Simulation summary

Compound, System, Functional, Remark, log10 of the rate constant from the adsorbed state in s⁻¹ at 250 °C
amorphous Si3N4 with surface densities of 4.3 NH2 and 4.3 NH per nm², "reaction Mo(CO)6 → Mo(CO)5* + CO at a full inhibitor layer of pivalic acid (bound by tBuCOOH + NH2* → C5H9O2* + NH3; 3.4 per nm²), 1.16 nm² cell, gas at 10 Pa", transition-state theory on optB88-vdW//r2SCAN+rVV10, "not checked against measurements; from a constrained structure, not a true saddle; its edge-sharing tetrahedra may be unusually reactive; one patch of a glass that a learned potential made; the slab has a lower form; with estimated vibrations", -45.7
a-SiO2 with an OH site density of 4.1 sites/nm², "reaction O-[C4H12NSi]* + HfCl4 → O-HfCl3* + [C4H12NSi]Cl at a full inhibitor layer of bis(dimethylamino)dimethylsilane (bound by SiMe2(NMe2)2 + H* → SiC4H12N* + C2H7N; 2.1 per nm²), less one molecule per cell,, 1.45 nm² cell, gas at 10 Pa", transition-state theory on HSE06-D3(BJ)//r2SCAN+rVV10, not checked against measurements; one patch of a glass that a learned potential made; the reference layer relaxed to a lower form; the slab has a lower form; with estimated vibrations, -4.9